Computed values

When SiGe₅ [I4̄m2] (at 1.5 GPa) is calculated with GW (G0W0 from PBE), the calculated band gap is 0.83 eV.

We ran r²SCAN on ordered Sc₀.₅In₀.₅N [P3m1] and found that its mean electron effective mass is 0.22 electron masses.